Computed values

1. Ta3Ru4Al [P4/mmm], Zn substituting for Al, 1 in 4: hybrid DFT (HSE06) substitutional energy 1.22 eV
2. AgCu4 [P4/nmm], (101) surface, 10.7 Å film: DFT-PBEsol workfunction 4.53 eV
3. LiLa$_{2}$TaO$_{6}$ (lithium lanthanum tantalum oxide) [#148]: DFT-PBEsol directionally averaged hole effective mass (harmonic mean) 1.363 m₀
4. barium lanthanum ruthenium oxide Ba2LaRuO6 [R-3, #148], substitutional Pb impurity at the Ru site (PbRu), 1 of 4 replaced: HISS (remark: not the ground state) calculated largest eigenvalue gap in the neighborhood of the Fermi level 2.836 eV, calculated ε(lowest unoccupied) − ε(highest occupied) 0.000 eV, net spin magnetisation per cell 10 Bohr magnetons, largest atomic spin magnetic moment 1.995 Bohr magnetons
5. Ca$_{5}$In intermetallic [#123], neutral native indium interstitial, 24-atom cell: r2SCAN+rVV10 DOS within ~0.4 eV of E$_{F}$ 0.865 states/eV per atom
6. Zr$_{4}$Nb$_{2}$Fe$_{3}$Zn$_{3}$ intermetallic [#12]: DFT (r2SCAN) (remark: doubtful: the cell and its end members may not have kept one structure) energy relative to the composition-weighted average of Nb$_{2}$FeZn and Zr$_{2}$FeZn in their P4/mmm forms -10.23 meV atom⁻¹
7. 12H-cadmium iodide [#164], nanosheet, 2 layers: HSE06+D3 calculated energy gap 3.38 eV [measured: bulk CdI2 (phase not stated): band gap = 3.48 eV]
8. NaLiBe2P2 [P-3m1], (11-20) surface, 5.5 Å film: DFT-PBEsol electron affinity 3.40 eV
9. TiV intermetallic [#129], (001) surface plane, 12.9 Å film: hybrid DFT (HSE06) (remark: doubtful: it includes the strain energy of another functional's geometry) γ$_{surf}$ 1.48 J/m2
10. Ti6NO [P-31c]: hybrid DFT (HSE06) calculated energy gap 0.00 eV
11. PbCdSnTe3 [Imm2], (100) surface, 6.6 Å film: hybrid DFT (HSE06) calculated energy gap 0.00 eV
12. Cu$_{2}$PS$_{4}$ [#121], (100) surface plane, 13.3 Å film: hybrid DFT (HSE06) calculated energy gap 0.00 eV
13. BeCdHgS$_{3}$ (beryllium cadmium mercury sulfide) [#156]: vdW-DF3-opt1 (remark: doubtful: it includes the strain energy of another functional's geometry) E$_{form}$ -0.59 eV atom⁻¹
14. LiO8 [P-1], Be substituting for Li, 1 in 4: rVV10 (remark: doubtful: a missing or small moment may come from starting with too little spin, or none) DOS within ~0.4 eV of E$_{F}$ 0.330 states/eV per atom
15. Mg$_{2}$AgInS$_{4}$ (magnesium silver indium sulfide) [#8]: DFT-PBEsol K$_{0}$ 55 GPa
16. W$_{2}$Mo$_{3}$ intermetallic [#139], (110) surface plane, 6.7 Å film: DFT-PBEsol γ$_{surf}$ 3.40 J/m2
17. namansilite (NaMnSi$_{2}$O$_{6}$), neutral sodium vacancy, 40-atom cell: DFT-PBEsol net spin magnetisation per cell 15 Bohr magnetons, largest atomic spin magnetic moment 3.194 Bohr magnetons
18. AgIn$_{8}$ intermetallic [#139], (100) surface plane, 9.8 Å film: r2SCAN+rVV10 workfunction 4.01 eV
19. B$_{3}$N$_{2}$As [#119], neutral boron vacancy (next to 4 N), 30-atom cell, from the pure elements: DFT (r2SCAN) (remark: doubtful) defect formation energy -0.25 eV
20. monoclinic Y2O3 [C2/m], Cd substituting for Y (site 1 of 3), 1 in 18: DD-r2SCANH calculated largest eigenvalue gap in the neighborhood of the Fermi level 5.000 eV, calculated ε(lowest unoccupied) − ε(highest occupied) 1.149 eV, net spin magnetisation per cell 1 Bohr magnetons, largest atomic spin magnetic moment 0.391 Bohr magnetons [measured: undoped Y2O3 (cubic, Ia-3): band gap = 5.6 eV]
21. Co2Pt3Ni [P-3m1], (0001) surface, 6.4 Å film: DFT-PBEsol calculated energy gap 0.00 eV
22. barium titanate (BaTiO$_{3}$) [#20], calcium dopant on a barium site (site 1 of 2), 1 in 6: DFT (r2SCAN) (remark: doubtful: the result may have an error that comes from the set-up or the analysis) average of the 12 shortest interatomic distances from the doping site 2.847 Å
23. SnGeSi$_{2}$O$_{8}$ [#3], neutral silicon vacancy (site 1 of 2), 24-atom cell, from the pure elements: DFT-PBEsol defect formation energy 13.68 eV
24. body-centered tetragonal gallium, (110) surface plane, 14.0 Å film: PBEsol+D3 workfunction 4.29 eV [measured: Ga (Cmce): work function = 4.25 eV]
25. PdNi$_{4}$AlP (palladium nickel aluminum phosphide) [#123], germanium dopant on an aluminum site, 1 in 4: HISS DOS within ~0.4 eV of E$_{F}$ 0.194 states/eV per atom
26. AgIn$_{3}$As$_{2}$Te$_{2}$ [#115], tin dopant on an indium site (next to 2 As and 2 Te), 1 in 12: DFT-PBEsol (remark: doubtful) substitutional energy 0.57 eV
27. V$_{2}$Pd$_{3}$ intermetallic [#139], cobalt dopant on a palladium site (next to 4 Pd and 8 V), 1 in 15: r2SCAN+rVV10 (remark: doubtful: it includes the strain energy of another functional's geometry) substitutional energy 0.46 eV
28. BaIrZnIn intermetallic [#160], cadmium dopant on a zinc site, 1 in 8: N12 DOS within ~0.4 eV of E$_{F}$ 0.602 states/eV per atom
29. ScMnRuSi2 [I-4m2], neutral Mn-on-Sc antisite, 25-atom cell: hybrid DFT (HSE06) DOS within ~0.4 eV of E$_{F}$ 0.309 states/eV per atom, degree of spin polarisation around E$_{F}$ 4.25 %, net spin magnetisation per cell 19.01 Bohr magnetons, largest atomic spin magnetic moment 4.456 Bohr magnetons
30. CuIrS$_{2}$ (copper iridium sulfide) [#12], (001) surface plane, 12.2 Å film: DFT-PBEsol γ$_{surf}$ 0.87 J/m2
31. orthorhombic SrCuO$_{2}$, palladium dopant on a copper site, 1 in 8: PET-MAD-S 1.6 (machine-learned potential) substitutional energy 0.45 eV
32. Nb$_{5}$TiC$_{6}$ (niobium titanium carbide) [#12], (010) surface plane, 4.7 Å film: DFT-PBEsol workfunction 4.04 eV